Computed values

r²SCAN run on InGaZnO4 (amorphous, low density, 5.53 g/cm³), In atom (bonded to 6 O; 3.04 Å from the defect) at interstitial H (charge +1; as a hydroxyl; nearest metals Zn at 2.4 Å, Ga at 2.5 Å, Ga at 2.5 Å, In at 2.6 Å and In at 3.0 Å) (remark: not checked against measurements; a learned potential made the glass; without the cell's charged background, about 0.2 eV higher per unit of positive charge; with the core hole its sign may differ) finished: initial-state In 1s core-level binding energy shift relative to the In average in the defect-free film = 0.35 eV, initial-state In 1s core-level binding energy shift relative to the same atom in the defect-free structure = 0.17 eV